Compound & System & Theory & Remark & ΔE$_{seg}$,FS from substitutional bulk Mo, minimum-energy site on either fracture surface, negative if bound [eV] \\
\hline
bcc Mo Σ5 (001) twist grain boundary containing Sc & A = 0.99 nm² per solute & r²SCAN & not checked against measurements & -1.65 \\